Calculated properties

AlN(10-10) with one F on each top Al and one H on each top N, after 2.2 N per nm² are each replaced by 3 F, removal of one surface atom as AlF3(g), periodic surface cell, 0.93 nm² in area by RPBE//r²SCAN+rVV10 (remark: not checked against measurements; a rebuilt layer, which a real surface needn't reach; an upper bound) => lowest removal energy found among the sites, with any ligands supplied by the surface 1.30 eV